Crystal; System; Method; Remark; E_B of occupied level 12 (numbered from the HOMO, degenerate levels grouped) [eV]; E_B of occupied level 13 (numbered from the HOMO, degenerate levels grouped) [eV]; E_B of occupied level 14 (numbered from the HOMO, degenerate levels grouped) [eV]; E_B of occupied level 15 (numbered from the HOMO, degenerate levels grouped) [eV]
gaseous Si(vinyl)F3; name: trifluoro(vinyl)silane; G0W0@ωB97X-D3(BJ)//ωB97X-D3(BJ); not checked against measurements; 20.7; 25.3; 37.7; 38.4